Relaxed structures from a DFT study of the etch step (*O)2SiF2 + H2O(g) + H2O(g) → (*O)SiF2(OH) + *OH + H2O(g) (H2O breaking the Si-O back bond, with a second H2O as the proton's relay; once the site has reacted with 1 HF) on amorphous SiO2 with 4.1 OH per nm²

They can include metastable forms, forms that only their symmetry keeps from distorting, and reference structures, such as a clean host or a free molecule. Many lattices were held, and may come from another functional. Learned potentials proposed many of the starting structures, and made any amorphous part.

A slab (2 F, 16 H, 61 O and 29 Si atoms), relaxed in r2SCAN+rVV10 with the first 34 atoms held:
108
Lattice="12.0481 0 0 -0.1842 12.0409 0 0 0 25" pbc="T T F"
H 6.495 8.504 6
H 1.397 2.37 6.221
H 5.891 4.253 6.189
H 11.44 11.547 6.235
O 0.269 11.591 6.618
O 0.771 2.226 6.933
O 8.161 3.645 7.092
H 10.633 4.226 7.212
Si 6.606 3.958 7.436
Si 6.571 8.685 7.449
Si 0.771 0.764 7.654
O 7.192 10.182 7.744
H 2.94 4.14 7.884
Si 9.444 3.98 8.027
O 5.941 2.668 8.148
O 7.549 7.546 8.092
O 5.076 8.57 8.086
O 2.237 0.405 8.21
O 6.488 5.182 8.481
O 9.145 0.083 8.704
O 11.695 0.874 8.784
O 9.067 5.368 8.81
O 3.884 10.753 8.875
O 9.703 2.679 8.951
Si 7.654 6.183 8.968
Si 7.948 10.878 9.001
Si 3.326 0.06 9.347
Si 10.2 1.178 9.301
Si 4.285 9.267 9.312
O 8.806 9.659 9.647
O 2.968 8.441 9.835
O 6.863 11.426 10.101
O 5.329 9.28 10.562
O 2.308 11.819 10.685
Si 2.931 4.261 9.35
O 2.949 5.862 9.492
Si 5.343 2.526 9.647
O 4.48 1.153 9.658
O 4.304 3.709 10.003
O 1.703 3.568 10.186
O 7.329 6.478 10.515
Si 2.843 7.021 10.581
O 6.577 2.703 10.671
O 10.249 1.026 10.904
Si 9.282 9.541 11.196
O 1.434 6.798 11.344
O 10.836 9.874 11.402
O 4.155 7.022 11.567
Si 1.257 3.232 11.725
Si 7.159 11.554 11.712
O 11.7 3.045 11.789
O 8.98 8.069 11.765
O 9.025 3.132 11.888
Si 7.691 7.114 11.941
Si 4.985 8.408 11.911
Si 10.344 2.183 12.046
Si 7.484 2.582 12.018
O 8.421 10.605 12.056
Si 2.059 0.26 12.162
O 7.692 0.991 12.19
O 2.03 1.893 12.259
O 0.373 11.759 12.322
O 6.409 7.953 12.511
O 1.662 4.526 12.662
Si 11.637 10.405 12.704
Si 1.189 6.087 12.786
O 6.004 11.079 12.752
O 4 9.22 12.889
H 4.689 5.67 12.969
O 8.053 5.983 13.015
O 0.587 9.202 13.114
O 6.794 3.203 13.32
H 6.106 3.918 13.339
O 11.712 6.173 13.336
O 2.817 11.594 13.281
O 10.368 1.48 13.491
O 5.026 5.131 13.7
O 2.04 7.032 13.818
O 10.642 10.862 13.903
Si 3.442 10.273 13.996
H 5.428 5.761 14.32
Si 1.296 8.404 14.344
Si 6.171 10.959 14.38
Si 10.766 0.323 14.566
Si 8.333 6.143 14.612
H 8.052 9.766 14.559
H 1.8 3.386 14.814
O 9.669 7.059 14.809
O 7.122 9.699 14.815
Si 11.223 6.615 14.85
O 2.382 9.451 14.924
O 4.682 10.7 14.938
O 6.959 0.276 15.003
H 8.151 3.932 15.032
H 6.931 7.783 15.235
O 0.126 0.623 15.258
H 0.463 1.547 15.344
O 8.687 4.706 15.257
O 7.044 6.821 15.323
O 0.12 7.862 15.327
O 1.095 3.107 15.407
O 9.544 0.241 15.634
H 0.577 3.907 15.603
O 11.409 5.35 15.859
H 10.579 4.856 15.978
Si 8.082 0.694 16.075
F 8.011 2.26 16.237
F 7.752 0.067 17.473
